Calculated properties

[hybrid DFT (HSE06)] α-Al2O3 (R-3c, No. 167), Mo_i, charge +1, spin 1/2, about Ci symmetry, nucleus: Al with 6 O at 1.84 to 1.98 Å, 3.69 Å from the atom with the most spin, mean of 2 alike (remark: the sign means little, as η is near 1): ²⁷Al CQ = 2.87 MHz, η_EFG = 0.98
[PBEsol on HSE06 geometries] wurtzite AlN, B_Al-Vac_N pair, charge 0, spin 1/2, about Cs symmetry, nucleus: Al with 4 N at 1.88 to 1.91 Å, 2.87 Å from the atom with the most spin, mean of 2 alike, the higher in isotropic coupling's size of 2 such: ²⁷Al CQ = 1.73 MHz, Voronoi spin population of the atom = 0.018 electrons